r2SCAN+rVV10 predicts that La6Sb5As (C2/m) has a lanthanum 5d occupation number per atom of 1.9, a lanthanum 4f occupation number per atom of 0.2, a DOS-weighted average of E − EF over occupied La 4f states of -1.16 eV, an antimony 5s occupation number per atom of 1.5, a DOS-weighted average of E − EF over occupied Sb 5s states of -8.42 eV and an antimony 5p occupation number per atom of 3.8.
r2SCAN predicts that BaEu2ZnO5 (Pnma) has a zinc 3d occupation number per atom of 9.9, a normalized first moment of the occupied Zn 3d projected density of states about the VBM of -5.38 eV, an oxygen 2p occupation number per atom of 5.0 and a normalized first moment of the occupied O 2p projected density of states about the VBM of -2.25 eV.